Ba2ScSnO6 (barium scandium tin oxide) [#225], neutral Ba vacancy defect, 30-site supercell / r2SCAN+SOC / D(E) averaged from about 0.4 eV below to about 0.4 eV above E_F: 0.852 states/eV per atom